DFT results

[r2SCAN+rVV10] MgIn12Sn3 (space group P4/mmm), neutral Mg-on-In antisite (site 4 of 5), 32-atom cell: density of electronic states g(E) within roughly 0.4 eV on either side of the Fermi level = 0.422 states/eV per atom
[hybrid DFT (HSE06)] CsCl-type RhIn (space group Pm-3m): density of electronic states g(E) within roughly 0.4 eV on either side of the Fermi level = 0.407 states/eV per atom
[hybrid DFT (HSE06)] La-Rh-In compound La3Rh2In3 (space group P31m): density of electronic states g(E) within roughly 0.4 eV on either side of the Fermi level = 0.595 states/eV per atom
[TASK] Ca-Cu-Ga compound Ca4CuGa (space group I422), neutral O_i defect, 24 atoms per supercell: density of electronic states g(E) within roughly 0.4 eV on either side of the Fermi level = 0.676 states/eV per atom
[DFT (r2SCAN)] Ti-Ta-Sn compound Ti2TaSn (space group P4/mmm): density of electronic states g(E) within roughly 0.4 eV on either side of the Fermi level = 0.758 states/eV per atom
[DFT (LDA)] Ru-Ir compound Ru9Ir5 (space group P3m1), Co_Ru defect (site 4 of 9), 11.1% Co doping: density of electronic states g(E) within roughly 0.4 eV on either side of the Fermi level = 0.955 states/eV per atom, spin polarization ratio near the Fermi energy = -1.19 %, maximum local spin moment = 1.282 μB
[HISS] WMoC (tungsten molybdenum carbide) (space group P-3m1), neutral v_C defect, 24 atoms per supercell: density of electronic states g(E) within roughly 0.4 eV on either side of the Fermi level = 0.350 states/eV per atom
[mBEEF] LiNi2P2 (lithium nickel phosphide) (space group I4/mmm): density of electronic states g(E) within roughly 0.4 eV on either side of the Fermi level = 0.488 states/eV per atom